First-principles data

Q: What does rSCAN give for GaP(0001) in R$\bar{3}$m, rhombohedral (12.9 Å film)?
A: The vacuum work function is 4.65 eV.
When GaP (F-43m) is measured, the work function is 4.8 eV.